Calculated properties

hybrid DFT (HSE06) run on interstitial H near the HfO₂/InP(001) interface, the InP being In-terminated, 6.2 Å into the InP from interface 2, the lower cation-terminated (001) face of InP against HfO2, bonded to 1 P at charge +1, bonded to 1 In at charge -1 (remark: one site in one model; one charge is only metastable; its depth differs with its charge; this method missed its lab check) finished: energy of the +1/0 transition level relative to the valence-band edge of InP = 1.67 eV, conduction band minimum of InP minus the (+1/0) charge transition level = -0.35 eV, trap energy E_T − E_V for the +1/0 transition, with respect to the a-HfO₂ valence band = 3.19 eV, conduction band minimum of amorphous HfO₂ minus the (+1/0) charge transition level = 2.36 eV